{"compound": "tetragonal disodium acetylide", "space_group": "I41/acd, tetragonal", "system": "(110)-oriented surface, slab thickness = 12.0 Å", "method": "PET-OMat-S (machine-learned potential)", "surface energy γ [J/m^2]": 0.44}
{"compound": "rhombohedral Zn2SSe", "space_group": "R3m, rhombohedral", "system": "(11-20)-oriented surface, slab thickness = 3.9 Å", "method": "PBEsol", "IP [eV]": 5.94}
{"compound": "rhombohedral Y2TeO6", "space_group": "R-3, rhombohedral", "system": "(10-11)-oriented surface, slab thickness = 14.7 Å", "method": "MACE-MPA-0 (machine-learned potential)", "surface energy γ [J/m^2]": 0.76}
{"compound": "monoclinic Zr2TiSi3O12", "space_group": "P2, monoclinic", "method": "PBEsol", "electron effective mass m* [m_0]": 1.92}
{"compound": "orthorhombic tantalum(V) oxide", "space_group": "Pmmn, orthorhombic", "system": "(010)-oriented surface, slab thickness = 13.1 Å", "method": "PBE", "avg. NN distance rNN [Å]": 1.930, "film thickness measured between the outermost atomic centers [Å]": 11.07, "shortest interatomic distance [Å]": 1.890}
{"compound": "cubic CaCd3", "space_group": "Pm-3m, cubic", "system": "(111)-oriented surface, slab thickness = 13.2 Å", "method": "revPBE", "remark": "doubtful", "density of states within about 0.2 eV of the Fermi energy [states/eV per atom]": 0.530}
{"compound": "triclinic Ge2SnSiO8", "space_group": "P1, triclinic", "method": "MACE-MPA-0 (machine-learned potential)", "cell volume per atom [Å³/atom]": 18.1}
{"compound": "monoclinic AgCuAu3Sn3", "space_group": "Pm, monoclinic", "system": "neutral gold-site vacancy (VAu) (site 3 of 3), 32-atom supercell", "method": "PBEsol", "density of states within about 0.4 eV of the Fermi energy [states/eV per atom]": 0.433}
{"compound": "Cu3Au-type PtCu3", "system": "(111)-oriented surface, slab thickness = 6.5 Å", "method": "PBEsol", "remark": "doubtful", "density of states within about 0.2 eV of the Fermi energy [states/eV per atom]": 0.356}
{"compound": "PdSe2", "space_group": "Pa-3", "system": "neutral Pd vacancy, 24-atom cell", "method": "WC", "density of states within about 0.4 eV of the Fermi energy [states/eV per atom]": 0.575}
{"compound": "zinc-blende gallium monoarsenide", "method": "PBE", "unit-cell edge length a [Å]": 5.768, "crystallographic density Dx [g/cc]": 5.008, "avg. NN distance rNN [Å]": 2.497, "shortest interatomic distance [Å]": 2.497, "expt.": "a = 5.65 Å (zincblende, 298 K), density 5.32 g/cm³ (zincblende, 300 K)"}
{"compound": "rhombohedral CoFe", "space_group": "R-3m, rhombohedral", "system": "(11-20)-oriented surface, slab thickness = 8.9 Å", "method": "PBE", "density of states within about 0.2 eV of the Fermi energy [states/eV per atom]": 1.207, "spin polarization ratio near the Fermi energy [%]": -69.54, "highest spin moment of any atom [μ_B]": 2.940}
{"compound": "Ta6CN2", "space_group": "P-31m", "system": "neutral C-on-N antisite, 27-atom cell, from the pure elements", "method": "r2SCAN", "remark": "doubtful: it includes the strain energy of another functional's geometry", "E_f [eV]": 1.03}
{"compound": "monoclinic Bi3SbSe3Te3", "space_group": "Cm, monoclinic", "method": "r2SCAN+D3(BJ)", "crystallographic density Dx [g/cc]": 7.218, "avg. NN distance rNN [Å]": 2.916, "unit-cell edge length a [Å]": 20.31, "b-axis lattice constant [Å]": 4.245, "lattice parameter c [Å]": 7.354, "cell angle beta (conventional cell) [°]": 96.71}
{"compound": "monoclinic LaY2LuO6", "space_group": "Cm, monoclinic", "method": "MACE-MPA-0 (machine-learned potential)", "B0 [GPa]": 101}
{"compound": "orthorhombic SnSi2C3", "space_group": "Imm2, orthorhombic", "method": "PBE", "unit-cell edge length a [Å]": 3.241, "b-axis lattice constant [Å]": 9.766, "lattice parameter c [Å]": 4.621, "crystallographic density Dx [g/cc]": 4.789, "avg. NN distance rNN [Å]": 1.934, "shortest interatomic distance [Å]": 1.884}
{"compound": "hexagonal CsScCl3", "space_group": "P63/mmc, hexagonal", "system": "neutral scandium-site vacancy (VSc), 30-atom supercell", "method": "PBE", "remark": "doubtful: the average over energy may be far from the value at the Fermi level itself, and can even change the other way", "density of states within about 0.4 eV of the Fermi energy [states/eV per atom]": 0.173}
{"compound": "FeO", "space_group": "P42/mmc", "system": "(101) surface, 4.9 Å film", "method": "PBE", "remark": "not the ground state", "surface energy γ [J/m^2]": 0.13}
{"compound": "CuZnSe2", "space_group": "R3m", "system": "(11-20) surface, 5.8 Å film", "method": "r2SCAN", "remark": "doubtful: it includes the strain energy of another functional's geometry", "surface energy γ [J/m^2]": 0.54}
{"compound": "tetragonal ScSi2TaO8", "space_group": "I-4m2, tetragonal", "system": "neutral oxygen-site vacancy (VO) (site 2 of 2), 36-atom supercell", "method": "rSCAN", "calculated maximum gap around the Fermi energy [eV]": 2.095, "calculated E_LUMO − E_HOMO [eV]": 2.095}
{"compound": "monoclinic I3ClF12", "space_group": "Cm, monoclinic", "method": "rev-vdW-DF2", "cell volume per atom [Å³/atom]": 16.7}
{"compound": "monoclinic Al5P2As3", "space_group": "Cm, monoclinic", "system": "(010)-oriented surface, slab thickness = 7.9 Å", "method": "PET-OMAD-S (machine-learned potential)", "surface energy γ [J/m^2]": 0.86}
{"compound": "alpha-cristobalite germanium oxide", "system": "(001)-oriented surface, slab thickness = 7.3 Å", "method": "PBE", "avg. NN distance rNN [Å]": 1.727, "film thickness measured between the outermost atomic centers [Å]": 6.857, "shortest interatomic distance [Å]": 1.639}
{"compound": "trigonal lithium hexafluorohafnate", "space_group": "P-31m, trigonal", "system": "(10-10)-oriented surface, slab thickness = 4.3 Å", "method": "PBE", "IP [eV]": 8.51}
{"compound": "Al3In", "space_group": "I4/mmm", "system": "(100) surface, 10.5 Å film", "method": "LDA", "density of states within about 0.2 eV of the Fermi energy [states/eV per atom]": 0.466}
{"compound": "monoclinic W2S3Se", "space_group": "Cm, monoclinic", "system": "2D form, layer number N = 1", "method": "PBEsol", "remark": "doubtful", "E_vac − E_CBM [eV]": 3.78}
{"compound": "ZrO2", "space_group": "Pbcn", "system": "neutral Zr interstitial, 24-atom cell, Zr-rich", "method": "r2SCAN+rVV10", "remark": "doubtful: it includes the strain energy of another functional's geometry", "E_f [eV]": 3.39}
{"compound": "tetragonal RbPb2I5", "space_group": "I4/mcm, tetragonal", "system": "selenium on the iodine site (SeI) (4-fold site), dopant: Se, 10%", "method": "PBE", "calculated maximum gap around the Fermi energy [eV]": 1.725, "calculated E_LUMO − E_HOMO [eV]": 0.265}
{"compound": "trigonal NbWCN", "space_group": "P3m1, trigonal", "system": "(11-20)-oriented surface, slab thickness = 8.7 Å", "method": "r2SCAN+SOC", "work function φ [eV]": 4.38}
{"compound": "orthorhombic InAl2N3", "space_group": "Cmc21, orthorhombic", "system": "neutral nitrogen-site vacancy (VN) (next to 3 Al and 1 In), 24 atoms per supercell, pure elements as reference", "method": "PBE+D4", "remark": "doubtful: it includes the strain energy of another functional's geometry", "E_f [eV]": 4.69}
{"compound": "orthorhombic TiTaNbMo3", "space_group": "Cmm2, orthorhombic", "method": "PBE", "density of states within about 0.2 eV of the Fermi energy [states/eV per atom]": 0.888}
{"compound": "MgZnO2", "space_group": "P4/mmm", "method": "MACE-MPA-0 (machine-learned potential)", "energy relative to the composition-weighted average of MgO and ZnO in their Fm-3m forms [meV/atom]": -9.111}